Calculated properties

compound	system	functional	remark	result
gas-phase oxidative addition IrCp + CH4 → IrH(CH3)Cp	-	ωB97M-V//ωB97X-D3(BJ)	this method missed its lab check on transition metals' reaction enthalpies; strong spin-orbit coupling is left out	enthalpy change from reactants to products at 298 K -206.1 kJ/mol; reaction free energy ΔG at 100 °C and 1 bar -148.9 kJ/mol; reaction free energy ΔG at 200 °C and 1 bar -133.7 kJ/mol; reaction free energy ΔG at 300 °C and 1 bar -118.7 kJ/mol; reaction free energy ΔG at 400 °C and 1 bar -104.1 kJ/mol
ligand redistribution NbI5(g) + BCl3(g) → NbClI4(g) + BCl2I(g)	-	r2SCAN-D4//ωB97X-D3(BJ)	not checked against measurements	enthalpy change from reactants to products at 298 K 15.1 kJ/mol
gas-phase protolysis Sc(Me-amd)Cp2 + HCl → ScCp2Cl + HMe-amd	HMe-amd: N,N'-dimethylacetamidine, Me-amd: N,N'-dimethylacetamidinate	PW6B95-D3(BJ)//ωB97X-D3(BJ)	the same calculation in ωB97M-V missed its lab check on transition metals' reaction enthalpies	enthalpy change from reactants to products at 298 K -20.1 kJ/mol
the gas-phase oxidative addition Ru(dmbd)(CO)2 + HF → RuH(dmbd)F(CO)2	dmbd: 2,3-dimethylbutadiene	ωB97M-V//ωB97X-D3(BJ)	this method missed its lab check on transition metals' reaction enthalpies	enthalpy change from reactants to products at 298 K -40.4 kJ/mol; reaction free energy ΔG at 100 °C and 1 bar 13.9 kJ/mol; reaction free energy ΔG at 200 °C and 1 bar 28.2 kJ/mol; reaction free energy ΔG at 300 °C and 1 bar 42.3 kJ/mol; reaction free energy ΔG at 400 °C and 1 bar 56.3 kJ/mol
the gas-phase ligand exchange NiHCl + BH3 → NiH2 + BH2Cl	-	ωB97M-V//ωB97X-D3(BJ)	not checked against measurements; a ground state's spin is unsure	enthalpy change from reactants to products at 298 K 48.4 kJ/mol; reaction free energy ΔG at 100 °C and 1 bar 47.7 kJ/mol; reaction free energy ΔG at 200 °C and 1 bar 47.6 kJ/mol; reaction free energy ΔG at 300 °C and 1 bar 47.5 kJ/mol; reaction free energy ΔG at 400 °C and 1 bar 47.4 kJ/mol
gas-phase formation of MoH3Cl2 and HCl from MoH2Cl3 and H2 by protonolysis	-	PW6B95-D3(BJ)//ωB97X-D3(BJ)	the same calculation in ωB97M-V missed its lab check on transition metals' reaction enthalpies	enthalpy change from reactants to products at 298 K 94.6 kJ/mol
gas-phase ligand exchange Ir(cod)Cp + Al(CH3)3 → Ir(CH3)(cod) + Al(CH3)2Cp	cod: 1,5-cyclooctadiene	PW6B95-D3(BJ)//ωB97X-D3(BJ)	not checked against measurements	enthalpy change from reactants to products at 298 K 164.2 kJ/mol
bimolecular gas-phase abstraction step NH2 + SiH3N(CH3)2 → NH3 + SiH3N(CH2)(CH3)	-	PBE0-D3(BJ)//ωB97X-D3(BJ)	-	enthalpy change from reactants to products at 298 K -65.9 kJ/mol
gas-phase formation of RuH2(CO)3 and HCl from RuHCl(CO)3 and H2 by protonolysis	-	r2SCAN-D4//ωB97X-D3(BJ)	the same calculation in ωB97M-V missed its lab check on transition metals' reaction enthalpies	enthalpy change from reactants to products at 298 K 84.5 kJ/mol
gas-phase formation of SiHCl2OC(CH3)(O) and HCl from SiHCl3 and CH3C(O)OH by protonolysis	-	CCSD(T)//ωB97X-D3(BJ)	-	enthalpy change from reactants to products at 298 K -5.4 kJ/mol
RhCl3 + GeH2 → Rh(GeH2Cl)Cl2 (insertion, gas phase)	-	PW6B95-D3(BJ)//ωB97X-D3(BJ)	the same calculation in ωB97M-V missed its lab check on transition metals' reaction enthalpies; a ground state's spin is unsure	enthalpy change from reactants to products at 298 K -322.1 kJ/mol
the gas-phase ligand exchange SnH2Cl2 + AlH3 → SnH3Cl + AlH2Cl	-	ωB97M-V//ωB97X-D3(BJ)	not checked against measurements	enthalpy change from reactants to products at 298 K -80.6 kJ/mol; reaction free energy ΔG at 100 °C and 1 bar -83.7 kJ/mol; reaction free energy ΔG at 200 °C and 1 bar -84.6 kJ/mol; reaction free energy ΔG at 300 °C and 1 bar -85.5 kJ/mol; reaction free energy ΔG at 400 °C and 1 bar -86.4 kJ/mol
abstraction reaction OH + V(N(CH3)2)4 → V(CH3NCH2)(N(CH3)2)3 + H2O (gas phase)	-	r2SCAN-D4//ωB97X-D3(BJ)	the same calculation in ωB97M-V missed its lab check on transition metals' reaction enthalpies; a ground state's spin is unsure	enthalpy change from reactants to products at 298 K -116.6 kJ/mol
gas-phase protolysis Mo(CH2CHCH2)Cp(CO)2 + HBr → MoCpBr(CO)2 + CH3CHCH2	-	PW6B95-D3(BJ)//ωB97X-D3(BJ)	the same calculation in ωB97M-V missed its lab check on transition metals' reaction enthalpies	enthalpy change from reactants to products at 298 K 2.3 kJ/mol
gas-phase formation of BCl2OCH2CH3 and HCl from BCl3 and CH3CH2OH by protonolysis	-	PW6B95-D3(BJ)//ωB97X-D3(BJ)	-	enthalpy change from reactants to products at 298 K -69.0 kJ/mol
the gas-phase protolysis SiCl(CH3)3 + CH3C(O)OH → SiCl(CH3)2(OC(CH3)(O)) + CH4	-	ωB97M-V//ωB97X-D3(BJ)	-	enthalpy change from reactants to products at 298 K -100.1 kJ/mol; reaction free energy ΔG at 100 °C and 1 bar -89.7 kJ/mol; reaction free energy ΔG at 200 °C and 1 bar -86.3 kJ/mol; reaction free energy ΔG at 300 °C and 1 bar -82.7 kJ/mol; reaction free energy ΔG at 400 °C and 1 bar -79.0 kJ/mol